First-principles data

Task: estimate the EAM (force field) result for W$_{8}$TaZr$_{3}$ (space group P3m1).
Answer: shear modulus (Hill average) 97.49 GPa, Young's modulus (Hill average) 255.3 GPa, highest zone-centre vibration of the computed cell 258.8 cm⁻¹, energy of mixing from TaW2 and ZrW2 in the P63/mmc structure -13.20 meV/atom, Poisson's ratio (Hill average) 0.309 and longitudinal speed of sound in a polycrystal 4.927 km/s

Q: What does AM05 give for a neutral Ga vacancy (site 2 of 3) in SnGa$_{4}$Zn$_{3}$Ca$_{2}$ (space group P$\bar{4}$m2) (periodic cell with 30 atoms)?
A: The density of states within about 0.4 eV of the Fermi level is 0.302 states/eV per atom.

Task: estimate the r²SCAN result for SnSiO$_{4}$ (space group Cc).
Answer: energy of formation -2.23 eV/atom

Task: estimate the HSE06 result for the (010) surface of Hf5Ga (space group Cmmm) (19.6 Å film) (remark: doubtful: it includes the strain energy of another functional's geometry).
Answer: surface energy 2.06 J/m2

Task: estimate the r²SCAN result for Re incorporated on the Hg sublattice in cinnabar-type HgSe (space group P3$_{2}$21) (sublattice concentration 1/12).
Answer: lattice constant c 10.13 Å, mean distance from the doped site to its 2 nearest neighbours 2.484 Å and change in volume per atom -5.136 %

Q: What does PBEsol give for a neutral N interstitial defect in ZnGaInO$_{4}$ (space group R3m) (periodic cell with 28 atoms)?
A: The net spin moment of the cell is 1.026 μB and the largest spin moment on one atom is 0.344 μB.

Task: estimate the HSE06 result for the (11-20) surface of BaMgAsH (space group P3m1) (9.0 Å film).
Answer: theoretical band gap 2.42 eV

Q: What does PBEsol give for Cu3InTiSe4 (space group P-43m)?
A: The mean electron mass is 0.83 m_e.

Task: estimate the HSE06 result for Br substituting for Te (site 2 of 3) in PtPd2Te6 (space group P-3m1) (1 in 24).
Answer: density of states within about 0.4 eV of the Fermi level 0.363 states/eV per atom

Task: estimate the PET-MAD-S 1.6 (machine-learned potential) result for ZnCuPt$_{2}$ (space group I4/mmm).
Answer: elastic constant C44 92.97 GPa, Poisson's ratio (Hill average) 0.348, longitudinal speed of sound in a polycrystal 4.175 km/s, transverse speed of sound in a polycrystal 2.013 km/s and elastic Debye temperature 280.7 K

Task: estimate the r2SCAN+D3(BJ)-ATM result for Cu$_{4}$Mg$_{2}$Ca (space group I4/mmm).
Answer: density of states within about 0.4 eV of the Fermi level 0.364 states/eV per atom

Task: estimate the LDA result for N incorporated on the Ge sublattice in GeSi$_{11}$ (space group R3) (sublattice concentration 1/4) (remark: doubtful).
Answer: net spin moment of the cell 0.000 μB and largest spin moment on one atom 0.000 μB